Simulation summary

Ir4Sn7Ge (space group P-43m) / r²SCAN / density: 11.00 g/cm³ / energy above competing phases: 25 meV/atom / cohesive energy: 4.83 eV/atom / states at Fermi level: 0.46 per eV per atom
triclinic potassium thallium rhenium oxide (KTlRe$_2$O$_8$) (space group P$\bar{1}$) / r²SCAN / density: 5.84 g/cm³ / energy above competing phases: 1 meV/atom / cohesive energy: 5.25 eV/atom
In(SeO$_3$)Cl (space group Pnma) / r2SCAN+rVV10 / density: 4.66 g/cm³ / energy above competing phases: 38 meV/atom / cohesive energy: 3.81 eV/atom
orthorhombic Cd$_4$Ba$_9$Sb$_8$Te (space group Pmc2$_1$) / r2SCAN+rVV10 / density: 5.66 g/cm³ / energy above competing phases: 23 meV/atom / cohesive energy: 3.43 eV/atom